First-principles data

PBE+D3(BJ) gives substitutional La on the Ca site (LaCa) in cotunnite-type calcium hydride in #62 (on 1 of 8 sublattice sites) (remark: doubtful) a net μ_spin per cell of 0.454 Bohr magnetons and a maximum atom-resolved spin moment of 0.124 Bohr magnetons.

B3LYP predicts that substitutional Pb on the In site (PbIn) (site 1 of 2) in ordered In0.5Ga0.5S0.25Se0.75 in #156 (25% Pb-doped) (remark: doubtful) has a net μ_spin per cell of 0.125 Bohr magnetons and a maximum atom-resolved spin moment of 0.032 Bohr magnetons.

GGA-PBEsol predicts that substitutional N on the O site (NO) in B4 zinc(II) oxide (12.5% N-doped) (remark: doubtful: the moment doesn't fit the electron count, so bands are partly filled on this k-mesh) has a net μ_spin per cell of 0.612 Bohr magnetons and a maximum atom-resolved spin moment of 0.198 Bohr magnetons.

r2SCAN+rVV10 gives a neutral Hf vacancy (VHf) in SmSI-type hafnium nitride chloride (+1.6% biaxial strain in the (0001) plane of the ordered structure, 24-atom supercell) (remark: doubtful) a net μ_spin per cell of 2 Bohr magnetons and a maximum atom-resolved spin moment of 0.559 Bohr magnetons.

WC gives substitutional Cl on the F site (ClF) in alpha-iron trifluoride (on 1 of 24 sublattice sites) (remark: not the ground state) a net μ_spin per cell of 39.92 Bohr magnetons and a maximum atom-resolved spin moment of 4.175 Bohr magnetons.

r2SCAN+D3(BJ) predicts that substitutional I on the Se site (ISe) (next to 3 Sn) in Sn3ZrSe8 in #164 (6.25% I-doped) (remark: doubtful) has a net μ_spin per cell of 0.352 Bohr magnetons and a maximum atom-resolved spin moment of 0.077 Bohr magnetons.

GGA-PBE gives substitutional N on the O site (NO) (3-fold site) in ferroelectric orthorhombic hafnium dioxide (6.25% N-doped) a net μ_spin per cell of 1 Bohr magnetons and a maximum atom-resolved spin moment of 0.845 Bohr magnetons.

GGA-PBEsol predicts that Ti substituting for Sc in ScBiO3 in R3c (1 in 6) (remark: doubtful: the moment doesn't fit the electron count, so bands are partly filled on this k-mesh) has a net μ_spin per cell of 0.813 Bohr magnetons and a maximum atom-resolved spin moment of 0.445 Bohr magnetons.

GGA-PBE predicts that Sn substituting for Ga in LuGaAl2O6 in R3 (1 in 4) has a net μ_spin per cell of 0.924 Bohr magnetons and a maximum atom-resolved spin moment of 0.298 Bohr magnetons.

GGA-PBE gives Ge substituting for P (site 1 of 3) in In6P5As in C222 (10% Ge) (remark: doubtful) a net μ_spin per cell of 0.019 Bohr magnetons and a maximum atom-resolved spin moment of 0.002 Bohr magnetons.

LDA gives C substituting for P (site 1 of 2) in BP in P3m1 (1 in 18) (remark: doubtful) a net μ_spin per cell of 0.258 Bohr magnetons and a maximum atom-resolved spin moment of 0.006 Bohr magnetons.

GGA-PBE predicts that P substituting for Ge (next to 4 Si) in SnSiGe2 in P3m1 (1 in 16) (remark: doubtful: the moment doesn't fit the electron count, so bands are partly filled on this k-mesh) has a net μ_spin per cell of 0.810 Bohr magnetons and a maximum atom-resolved spin moment of 0.057 Bohr magnetons.

LDA gives a neutral N vacancy (VN) (next to 4 Al) in Al2GaN3 in #36 (24 atoms/cell) (remark: doubtful) a net μ_spin per cell of 0.123 Bohr magnetons and a maximum atom-resolved spin moment of 0.005 Bohr magnetons.

LDA gives a neutral Si-on-N antisite in chalcopyrite MgSiN2 in I-42d (32-atom cell) a net μ_spin per cell of 0.999 Bohr magnetons and a maximum atom-resolved spin moment of 0.661 Bohr magnetons.

r2SCAN+rVV10 gives substitutional vanadium on the Ti site in ordered Zr0.5Ti0.5O2 in #12 (on 1 of 6 sublattice sites) a net μ_spin per cell of 1 Bohr magnetons and a maximum atom-resolved spin moment of 0.707 Bohr magnetons.

GGA-PBEsol predicts that neutral In on the Sb site (InSb) (site 3 of 5) in ordered In0.5Al0.5As0.375Sb0.625 in #8 (48 atoms/cell) (remark: doubtful: the moment doesn't fit the electron count, so bands are partly filled on this k-mesh) has a net μ_spin per cell of 1.042 Bohr magnetons and a maximum atom-resolved spin moment of 0.075 Bohr magnetons.

GGA-PBEsol gives a neutral Si vacancy (VSi) (site 2 of 5) in SnSi5C6 in #156 (48 atoms/cell) (remark: doubtful) a net μ_spin per cell of 0.243 Bohr magnetons and a maximum atom-resolved spin moment of 0.093 Bohr magnetons.

r2SCAN+rVV10 gives substitutional Si on the B site (SiB) in c-boron nitride (on 1 of 27 sublattice sites) (remark: doubtful) a net μ_spin per cell of 0.332 Bohr magnetons and a maximum atom-resolved spin moment of 0.006 Bohr magnetons.

GGA-PBE predicts that substitutional Nb on the Hf site (NbHf) in hafnon (hafnium orthosilicate) (12.5% Nb-doped) has a net μ_spin per cell of 1 Bohr magnetons.

HSE03 gives O substituting for N (next to 1 Al and 4 Sc) in ScAl2N3 in P-3m1 (1 in 18) (remark: doubtful) a net μ_spin per cell of 0.000 Bohr magnetons and a maximum atom-resolved spin moment of 0.000 Bohr magnetons.

PBE+U predicts that substitutional N on the O site (NO) (site 4 of 5) in ordered Mg0.2Zn0.8O in #160 (20% N-doped) has a net μ_spin per cell of 0.976 Bohr magnetons and a maximum atom-resolved spin moment of 0.676 Bohr magnetons.

RPBE gives a neutral Li vacancy (VLi) in zabuyelite (lithium carbonate) in #15 (36 atoms/cell) (remark: doubtful) a net μ_spin per cell of 0.002 Bohr magnetons and a maximum atom-resolved spin moment of 0.090 Bohr magnetons.

LDA+U gives substitutional N on the O site (N_O) (site 9 of 10) in VNbTa2O10 in #6 (5% N-doped) a net μ_spin per cell of 1.003 Bohr magnetons and a maximum atom-resolved spin moment of 0.478 Bohr magnetons.

HSE predicts that a neutral Mo vacancy (next to 6 S) in MoSSe in P-6m2 (under +0.8% of biaxial strain in the (0001) plane, 24-atom cell) (remark: doubtful: the moment doesn't fit the electron count, so bands are partly filled on this k-mesh) has a net μ_spin per cell of 1.5 Bohr magnetons and a maximum atom-resolved spin moment of 0.190 Bohr magnetons.